Simulation summary

- ZnPtS2 [P42/mmc]: r2SCAN calculated density 7.03 g/cm3, decomposition energy ΔEd (compound minus competing phases) 97 meV atom⁻¹, cohesive energy (E_coh) 3.93 eV atom⁻¹
- CuYO3 [P63cm, No. 185]: r2SCAN calculated density 5.46 g/cm3, cohesive energy (E_coh) 5.54 eV atom⁻¹, density of states at the Fermi level 0.147 per eV per atom